RPBE on rescaled r2SCAN geometries run on TiN (Fm-3m), free-standing 1.19 nm diameter [100] nanowire, 50 atoms per repeat, as Ti25N25 (remark: not checked against measurements) finished: energy per atom relative to the bulk crystal at 0 K = 0.257 eV per atom, excess energy per unit nominal surface area at 0 K = 1.27 J m⁻²
PBEsol on rescaled r2SCAN geometries run on Ta (Im-3m), unsupported 1.81-nm-thick nanosheet with (111) faces, made, 19 atomic layers (remark: not checked against measurements) finished: energy per atom relative to the bulk crystal at 0 K = 0.369 eV per atom, excess energy per unit nominal surface area at 0 K = 3.01 J m⁻²
PBEsol on rescaled r2SCAN geometries run on IrAl (Pm-3m), unsupported 0.21-nm-thick nanosheet with (110) faces, made, 1 atomic layer (remark: not checked against measurements) finished: energy per atom relative to the bulk crystal at 0 K = 1.883 eV per atom, excess energy per unit nominal surface area at 0 K = 2.39 J m⁻²
RPBE on rescaled r2SCAN geometries run on ZrN (Fm-3m), freestanding 0.61-nm-diameter nanowire oriented along the [110] direction, 8 atoms per repeat, as Zr4N4 (remark: not checked against measurements) finished: energy per atom relative to the bulk crystal at 0 K = 0.999 eV per atom, excess energy per unit nominal surface area at 0 K = 2.02 J m⁻²